DFT results

At the TASK level, a P-site vacancy close to the Al$_{2}$O$_{3}$/InP(001) interface (In-terminated substrate) (8.0 Å into the InP from interface 1, the upper cation-terminated (001) face of InP against Al2O3, at a site bonded to 4 In) (remark: one site in one model; a metastable level in HSE06; the same calculation in HSE06 missed its lab check) shows a thermodynamic charge transition level ε(+1/0) referenced to the InP valence band maximum of 0.83 eV and a thermodynamic charge transition level ε(0/-1) referenced to the InP valence band maximum of 0.69 eV.

According to r²SCAN on r²SCAN+rVV10 geometries, a surface W atom (bonded to H and 10 W, and to Al of the adsorbate; level with the adsorbate-free surface's top heavy atom) beside the adsorbed product of the step AlHMe2 → AlMe2* + H* on clean W(110) surface (coverage 0.88 per nm²) (remark: the product may have lower forms) has a Q$_{Bader}$ of W (ground state) of 0.08 e and a Bader charge of W with the core hole (hole charge included) of -0.51 e.

At the r2SCAN level, the N–Y complex (N$_{O}$–Y$_{Hf}$) in ordered Hf$_{0.5}$Zr$_{0.5}$O$_{2}$ (Pc, monoclinic) (polar orthorhombic phase, Hf and Zr in alternate (001) planes, charge 0, on the O site with 2 Zr at 2.04 to 2.16 Å and 1 Hf at 2.13 Å) shows a 2-atom average of the O net atomic charge (Bader) at 2.3 Å from the defect center of -1.33 e, a net atomic charge from Bader analysis for one O atom 2.4 Å from the center of the defect of -0.94 e, a net atomic charge from Bader analysis for one O atom 2.5 Å from the center of the defect of -1.33 e, a net atomic charge from Bader analysis for one O atom 2.6 Å from the center of the defect of -1.35 e, a net atomic charge from Bader analysis for one Zr atom 2.6 Å from the center of the defect of 2.59 e and a net atomic charge from Bader analysis for one O atom 2.7 Å from the center of the defect of -1.34 e.

According to PBEsol, perovskite SrTiO$_{3}$ with 1 Bi_Sr and 1 Na_Sr substitutions in 8 formula units (lowest arrangement found, stress-free, space group P1, pseudocubic axes a ≤ b ≤ c, single domain at 0 K and fixed strain) (remark: the same calculation in r2SCAN+rVV10 missed its lab check; a very soft mode makes the permittivity uncertain along one axis; functionals disagree over twofold along one direction; functionals give different space groups; the cell is polar, so this may be a frozen ferroelectric's response; omits the quantum motion that keeps real SrTiO3 non-polar) has a smallest eigenvalue of the static dielectric tensor of 51.3, a middle eigenvalue of ε$_{static}$ of 131 and a static dielectric constant κ along the highest-permittivity principal axis of 166.